Computed values

pristine Ru(0001), reaction HfCp(OMe)3 → C8H13HfO3* + H* (by C-H scission; HfCp(OMe)3 = (cyclopentadienyl)trimethoxohafnium) at a full inhibitor layer of aniline (bound by aniline → C6H6N* + ½ H2; 1.9 per nm²), less one molecule per cell,, supercell area of 1.57 nm²
functional: r²SCAN+rVV10
Bader charge of the reacting Ru atom at the transition state: 0.05 e
Bader charge of the reacting C atom at the transition state: -0.26 e
Bader charge of the reacting H atom at the transition state: 0.01 e